crystal  space group  theory  remark  energy of formation [eV/atom]  experiment
Rb<sub>2</sub>SiSb<sub>2</sub>  Ibam  r2SCAN  -  -0.42  -
AuCd<sub>2</sub>InSe<sub>4</sub>  Cm  PET-MAD-S 1.6 (machine-learned potential)  -  -0.56  -
Ta<sub>2</sub>W<sub>6</sub>NbMo  Amm2  PBEsol  -  -0.07  -
In<sub>3</sub>Al<sub>2</sub>P<sub>5</sub>  R-3m  r2SCAN  -  -0.18  -
CaScIrPt  Amm2  PBEsol  -  -0.62  -
Ca<sub>2</sub>SbPO<sub>6</sub>  Cmcm  HSE06  doubtful: it includes the strain energy of another functional's geometry  -2.63  -
FeCdGa5  Ama2  SevenNet-l3i5 (machine-learned potential)  -  -0.06  -
Nb<sub>6</sub>FeRh  Pm-3  PET-OMat-S (machine-learned potential)  -  -0.14  -
In<sub>4</sub>AlSb<sub>5</sub>  Cm  r2SCAN  -  -0.24  -
Zn6TeS5  P31m  PBEsol  -  -0.72  -
Zn10SeSTe8  C222  GAM  doubtful: it includes the strain energy of another functional's geometry  -0.31  -
Sn<sub>2</sub>TeSe<sub>6</sub>  P-31m  r2SCAN+D3(BJ)  -  -0.29  -
MnFe<sub>2</sub>Pt<sub>2</sub>Co  P4/mmm  PBEsol  -  -0.12  -
NbCuNi  Pma2  MACE-MPA-0 (machine-learned potential)  -  -0.05  -
Rb<sub>5</sub>AgO<sub>2</sub>S  P4/mmm  HSE06  -  -0.95  -
Al2TaC2  C2/c  PBEsol  -  0.03  -
Mn<sub>3</sub>FePt<sub>2</sub>Ni<sub>6</sub>  Pmm2  HSE06  doubtful: it includes the strain energy of another functional's geometry  -0.32  -
stibnite Sb2S3  Pnma  PET-OMAD-S+D3(BJ) (machine-learned potential)  -  -0.42  formation enthalpy = -36 kcal/mol, or -0.312 eV/atom (298 K)
Mn<sub>5</sub>Co<sub>6</sub>Zn  Cmmm  BEEF-vdW  doubtful: it includes the strain energy of another functional's geometry  -0.02  -
O10P2Pb2U  No. 12  HSE06  doubtful: it relaxed to a cell whose proportions differ from the given one's by over 8%  -2.39  -
NaAlSTe  I2<sub>1</sub>2<sub>1</sub>2<sub>1</sub>  PBEsol  -  -0.90  -
SbS3  Cmcm  MACE-MPA-0 (machine-learned potential)  doubtful: it includes the strain energy of another functional's geometry  0.03  -
Ga8As7Sb  R3  PBEsol  -  -0.16  -
LuZrInAl  P4mm  PET-OMAD-S (machine-learned potential)  -  -0.43  -
Ti3Au5  P4/mmm  rSCAN  doubtful: it includes the strain energy of another functional's geometry  -0.44  -
Pb<sub>2</sub>CdHgSe<sub>4</sub>  I-42m  LDA  -  -0.28  -
C<sub>8</sub>H<sub>4</sub>As<sub>2</sub>  P2<sub>1</sub>/c  r2SCAN+D4  doubtful: it includes the strain energy of another functional's geometry  0.37  -
Rh2Si2U  No. 129  r2SCAN  doubtful  -0.90  -
Ta3Ni4  I4/mmm  PBEsol  -  -0.29  -
Cu2GeS2Te  Imm2  WC  -  -0.20  -
SrRuSn<sub>3</sub>  I4mm  PET-OMat-S (machine-learned potential)  -  -0.35  -
V6PdGa  Pm-3  AM05  doubtful: it includes the strain energy of another functional's geometry  -0.19  -